According to r²SCAN, RbKFe2O4 (space group P2_1, #4) has a magnetic moment of 0.0 μB per atom.

At the r2SCAN+rVV10 level, Na2Po (space group Fm-3m) shows a magnetic moment of 0.0 μB per atom.

At the r2SCAN+rVV10 level, LiScBr4 (space group Pmc2_1, #26) shows a magnetic moment of 0.0 μB per atom.

According to DFT-LDA, IrSi3BAs4 (space group P1) has a magnetic moment of 0.0 μB per atom.